DFT results

According to r2SCAN, an O atom (bonded to 2 In, 1 Ga and 1 Zn; 2.45 Å from the defect) at an O vacancy holding one H (charge -1; as H on metal; the missing O was bonded to 1 In and 2 Ga; nearest metals Ga at 1.7 Å, Ga at 1.8 Å, In at 2.5 Å, Ga at 3.4 Å and Zn at 3.4 Å) in amorphous InGaZnO4 (cooled at 270 K/ps) (remark: not checked against measurements; a learned potential made the glass; metals trap two of the electrons, and in HSE06 such forms are almost never as stable as charge +1; includes a lasting rearrangement of the glass; without the cell's charged background, about 0.2 eV higher per unit of positive charge; with the core hole its sign may differ) has an initial-state O 1s core-level binding energy shift relative to the O average in the defect-free film of 0.54 eV and an initial-state O 1s core-level shift (CLS) from the same atom's binding energy in the pristine structure of 0.40 eV.